- a-InGaZnO₄ at a low density of 4.75 g/cm³, 24 In atoms, melt-quench model no. 2, without defects: r2SCAN meta-GGA (remark: such values missed their lab check, which had only other elements; a learned potential made the glass) average absolute nuclear quadrupole coupling constant C_Q of ¹¹⁵In across all sites 213 MHz, ⟨abs(C_Q)⟩ of ¹¹⁵In over the 4 sites with 4 In–O bonds each 192 MHz, ⟨abs(C_Q)⟩ of ¹¹⁵In over the 15 sites with 5 In–O bonds each 203 MHz, ⟨abs(C_Q)⟩ of ¹¹⁵In over the 5 sites with 6 In–O bonds each 261 MHz